{"formula": "tetragonal silicon disulfide", "sg": "I-42d, No. 122", "case": "+1.6% biaxial strain in the (001) plane", "xc": "GGA-PBEsol", "energy relative to the unstrained cell [meV/atom]": 0.643, "mean in-plane stress, positive in tension [GPa]": 0.359}
{"formula": "InGa6P5As2", "sg": "R3m, No. 160", "case": "-2.25% uniaxial strain along [11-20], other dimensions held", "xc": "PET-OMat-S (machine-learned potential)", "energy relative to the unstrained cell [meV/atom]": 4.700, "uniaxial stress, positive in tension [GPa]": -3.014}